DFT results

Compound & Space group & Case & Theory & Result \\
\hline
Hf2SnSiO8 & #119 & +2% biaxial strain in the (001) plane, other dimensions held & DFT (r2SCAN) & total energy per atom referenced to zero strain 12.43 meV per atom; mean biaxial stress (tension positive) 8.456 GPa \\
SnGeSe4 & - & sheet, +1.2% biaxial strain in its plane & PET-OMAD-S (machine-learned potential) & total energy per atom referenced to zero strain 3.035 meV per atom; average in-plane stress (tensile positive) 0.994 N/m \\
SiGe5N8 & #6 & +2.4% uniaxial strain along [010] & PET-OMAD-S (machine-learned potential) & total energy per atom referenced to zero strain 7.908 meV per atom; σ_uniaxial (tensile > 0) 8.599 GPa \\
GaAlSb2 & #8 & +0.8% biaxial strain in the (001) plane & PET-MAD-S 1.6 (machine-learned potential) & total energy per atom referenced to zero strain 1.012 meV per atom; mean biaxial stress (tension positive) 0.717 GPa \\
CaF2 & #225 & +0.5% uniaxial strain along [001] & DFT-PBE & total energy per atom referenced to zero strain 0.051 meV per atom; σ_uniaxial (tensile > 0) 0.680 GPa \\
SnPt2S6 & #164 & -1% biaxial strain in the (0001) plane & PBE+D3(BJ) & total energy per atom referenced to zero strain 2.463 meV per atom; mean biaxial stress (tension positive) -2.044 GPa \\
NiPdGe2 & #31 & -4.5% biaxial strain in the (001) plane, other dimensions held & SevenNet-l3i5 (machine-learned potential) & total energy per atom referenced to zero strain 68.06 meV per atom; mean biaxial stress (tension positive) -18.21 GPa \\
InGaZnO4 & #160 & -1% uniaxial strain along [11-20] & DFT-PBEsol & total energy per atom referenced to zero strain 0.590 meV per atom; σ_uniaxial (tensile > 0) -1.609 GPa \\